Computed values

Crystal  Symmetry  experiment  Theory  E$_f$ [eV per atom]
wurtzite GaP  P63mc  GaP (zincblende, F-43m): formation enthalpy -100.4 kJ/mol (298.15 K)  PBEsol  -0.40